Simulation summary

Rh_Ta in a-Ta2N, mean over sites by PBEsol on r2SCAN geometries (remark: not checked against measurements; a learned potential made the glass) -> energy of substitution with Rh and Ta chemical potentials taken from the bulk elements 0.97 eV
orthorhombic Si1 Zr1 (Cmcm), jump of one host Si atom into a neighboring Si vacancy, 2.44 Å jump with fractional vector 0, -0.16, -0.5 by LAK + a wind-force scattering model (remark: the same calculation in r2SCAN missed its lab check; its sign is often wrong in transition metals) -> electromigration wind-force coefficient K, Z*_wind × ρ, with j parallel to the jump vector (negative = force in the direction of electron flow) -93 μΩ-cm
Sc in place of Hf at the 180° domain wall on (100) in polar orthorhombic (Pca21) HfO2, with the tetragonal pattern kept and the polar layers in register, charge -1, defect at (0, 0, 0) of the non-polar parent's cell, one defect per 51 Å² of wall by HSE06 on r2SCAN+rVV10 geometries (remark: not checked against measurements; uncorrected for its images' field, which can attract the wall) -> absolute domain-to-domain energy difference of the defect 0.003 eV
[Co(NH3)(H2O)5]²⁺(aq) + NH3(aq) ⇌ [Co(NH3)2(H2O)4]²⁺(aq) + H2O by LC-ωPBE-D3(BJ)/SMD//B3LYP-D4 with no outer waters (remark: the same calculation in ωB97M-V/SMD missed its lab check; the method's mean absolute error on like measurements is 8.8 log units) -> log stability constant (log₁₀ K) at 25 °C 4.8
gaseous In(O2CH)⁻, doublet, anion of: (formato)indium by ωB97X-D3(BJ) -> q_Hirshfeld(In) -0.36 e, Hirshfeld charge on the formato ligand -0.64 e, integrated spin density on the In atom (Hirshfeld partitioning) 0.94, Hirshfeld spin population on the formato ligand 0.06
IrF5 adsorbed on Al/Ir-terminated IrAl(110) by optB88-vdW//rev-vdW-DF2 (remark: the same calculation in rev-vdW-DF2 missed its lab check; some starts fell apart, so it may be short-lived) -> adsorption energy (negative values indicate binding) -6.32 eV, formation energy relative to Ir(s), HF(g) and H2(g) -0.37 eV
gas-phase reaction Ge(iBu)4 → Ge(iBu)3 + iBu by a collision-limit estimate on PBE0-D3(BJ) (remark: not checked against measurements) -> log10 of the upper limit to the high-pressure-limit rate constant (s⁻¹) at 200 °C -12.2, log10 of the upper limit to the high-pressure-limit rate constant (s⁻¹) at 300 °C -6.1, log10 of the upper limit to the high-pressure-limit rate constant (s⁻¹) at 400 °C -1.9
sinoite (Si2N2O), O monovacancy (V_O), in its lowest form at each charge by DD-r2SCAN (remark: not checked against measurements) -> minimum eigenvalue of the elastic dipole tensor P(q = +2), electron chemical potential at the VBM (positive for a defect that expands the host) -4.4 eV, P_2 (principal elastic dipole components ordered P_1 ≤ P_2 ≤ P_3, positive = expansive), q = +2, E_F = E_VBM 2.5 eV, highest elastic dipole principal value for the defect with charge +2, Fermi level at the top of the valence band (expansion positive) 7.5 eV
gas-phase dissociative ionization e⁻ + ZrCl4(NCMe) → ZrCl4⁺ + MeCN + 2 e⁻, NCMe: acetonitrile by B2GP-PLYP-D3(BJ)//ωB97X-D3(BJ) (remark: not checked against measurements) -> thermochemical threshold E_th(0 K) 12.07 eV
wurtzite AlN (P63mc), C on Al's site, charge +1, no free-carrier scattering, 1e20 defects/cm³, 300 K, relaxation-time approximation by PBEsol (partly with r2SCAN force constants) + T-matrix and Boltzmann transport (remark: the same calculation in r2SCAN missed its lab check on dopants that give free carriers; the defect's scattering is probably a little low) -> phonon frequency at 50% thermal conductivity accumulation 4.0 THz, MFP below which phonons contribute 50% of the lattice thermal conductivity 450 nm
α-Ge, substitutional Ir impurity (Ir_Ge), net spin 1 μB at charge 0 and 0 μB at charge -1 by DFT (r2SCAN) (remark: the spin is unsure; one charge would lose its carrier to a band; this method missed its lab check) -> transition level ε(0/-1) measured from the VBM 0.47 eV, transition level ε(0/-1) measured down from the CBM -0.02 eV
Si(110) with an overlayer of SiO2, Si atom (bonded to 4 Si at 2.35 to 2.44 Å; 1.4 Å from the defect's centre; 0.8 Å into the Si from the interface) at an O vacancy (charge 0; 0.2 Å into the amorphous SiO2 from the interface) in a stack by HSE06 ΔSCF (remark: atoms' shifts narrowly missed their lab check; one small model of the interface; the frozen core made Si's shifts 12% too large in test molecules) -> ΔE_B(Si 2p) referenced to the mean E_B inside the Si without the defect 0.08 eV
B-Ta2O5 (C2/c), Sn on Ta's site by DFT (r2SCAN) -> tin Bader net charge at a total defect charge of 0 2.66 e, tin Bader net charge at a total defect charge of -1 2.65 e
substrate-free film of 10 cation layers cut parallel to (11-20) from a wurtzite-type GaN crystal (P63mc), with 3 HF taken up on each face per 29 Å² cell by r2SCAN+rVV10 (remark: not checked against measurements) -> surface energy σ (mean of both faces, relative to the crystal and free HF at 0 K) -1.24 J/m^2, E_rel (refs. bulk P63mc WZ and free HF, 0 K) -221.7 meV per cation, [E(slab + n HF) − E(bare slab) − n E(HF)]/n -2.044 eV
bare TiN(100) versus methylated amorphous SiO2 (a model of SiOCH), with 2.8 Si-CH3 and 1.4 OH per nm², initial uptake of bis(ethylcyclopentadienyl)ruthenium after the inhibitor trimethoxy(phenyl)silane (100 Pa; a layer with a one-molecule gap in each cell wherever it stays), precursor at 10 Pa by transition-state theory on optB88-vdW//r2SCAN+rVV10 (no better than guessing on published processes) (remark: r2SCAN+rVV10 missed its lab check on sticking probabilities; first steps on ideal surfaces, not a film's selectivity; one patch of a glass that a learned potential made; the limits are for a further step that takes 1 s or no time; the slab may have a lower form; this approach missed its lab check on selectivity; uptake on SiOCH may be too high; uptake on TiN(100) is rough) -> lower limit of log10(uptake rate on TiN(100) / uptake rate on SiOCH) at 150 °C 12.6, lower limit of log10(uptake rate on TiN(100) / uptake rate on SiOCH) at 250 °C 8.8, lower limit of log10(uptake rate on TiN(100) / uptake rate on SiOCH) at 350 °C 6.6, upper estimate of the log10 relative uptake rate, TiN (100) versus SiOCH, at 150 °C 18.1, upper estimate of the log10 relative uptake rate, TiN (100) versus SiOCH, at 250 °C 11.1, upper estimate of the log10 relative uptake rate, TiN (100) versus SiOCH, at 350 °C 8.6
gas-phase reaction TiCp2(NMe2)2 → TiCp2H(NMe2) + MeN=CH2 by CCSD(T)//PBE0-D3(BJ) (remark: not checked against measurements) -> enthalpy change of the reaction at 298 K 109.0 kJ mol⁻¹
neutral Si atom interacting with a neutral Sb atom in vacuum, lowest electronic state found, relative to the separate atoms by scalar-relativistic MP2 (remark: not checked against measurements) -> potential energy of interaction with the atoms 2.2 Å apart -2.622 eV
reactant complex for gas-phase oxidative addition of SiH2Cl2 to Ni(PF3)3 to give Ni(SiH2Cl)Cl(PF3)3, singlet by ωB97M-V//ωB97X-D3(BJ) (remark: not checked against measurements) -> H − H(separated reactants) at 298 K -65.1 kJ mol⁻¹
B–N bond cleavage in B(OH)2-NHSiH3 (a cluster model of SiBN) by F⁻ in aqueous solution, 3 further explicit waters, etchant at 1 mol/L, associative path by B3LYP-D4/C-PCM (remark: this method missed its lab check) -> free energy rise between the two structures that determine the ωB97M-V barrier (25 °C) 76.8 kJ mol⁻¹
O vacancy near the interface of the (001) face of monoclinic HfO2 on amorphous SiO2, 0.2 Å into the monoclinic HfO2 from interface 1 by DFT (r2SCAN) (remark: one site in one model; a metastable level in HSE06; the same calculation in HSE06 missed its lab check) -> trap energy above the monoclinic HfO2 valence band, +1/0 transition 1.97 eV
211 MAX phase Ta2AlC by DFT (r2SCAN) (remark: not checked against measurements) -> product of bulk resistivity and electron mean free path for current along a, with constant mean free path 10.2 ×10⁻¹⁶ Ω m², ρ₀λ product along c (constant mean free path approximation) 46.2 ×10⁻¹⁶ Ω m², (ρ₀λ)_avg, average over transport directions, constant mean free path 13.8 ×10⁻¹⁶ Ω m²
Si (Fd-3m), interstitial Cu at the Frank partial of interstitial type, Burgers vector 1/3⟨111⟩, line along ⟨110⟩, fault plane (111), core structure: 5/7 ring, with every atom fourfold, one defect per 15.4 Å of line by dielectric-dependent r2SCAN hybrid on r2SCAN geometries (remark: the same calculation in r2SCAN missed its lab check) -> defect–dislocation interaction energy at defect charge q = +1, with attraction counted as positive 0.57 eV
interstitial O in amorphous In-Ga oxide (In:Ga = 1:2), at a site where it rests at charge 0 as a peroxide ion, with O bonded to Ga at 1.83 Å, In at 2.26 Å, and O bonded to In at 2.14 Å, In at 2.45 Å by DD-PBE0 (remark: a learned potential made the glass; not checked against measurements, and a related check on crystals missed; a single hole may be bound too weakly; one site in one model; includes a lasting rearrangement of the glass) -> U_eff -0.68 eV
amorphous InGaZnO_x (In/Ga/Zn molar ratio 1/3/2), O atom (of a hydroxyl; neighbours Zn at 1.94 Å (which has 4 O), Zn at 1.98 Å (4 O), Zn at 2.16 Å (4 O); H at 0.998 Å; 1.0 Å from the defect) at interstitial H (charge +1; as a hydroxyl; nearest metals Zn at 2.2 Å, Zn at 2.4 Å, Ga at 2.4 Å, Zn at 2.5 Å and Zn at 2.5 Å), 1 eV broadening, energy scale calibrated to ZnO's measured peak by r2SCAN with half a core hole (remark: not checked against measurements; a learned potential made the glass) -> cross section at the 1st of 2 maxima in the O K-edge NEXAFS spectrum 1.05 Mb, maximum cross-section σ_max of O K-edge absorption peak 2 of 2 1.21 Mb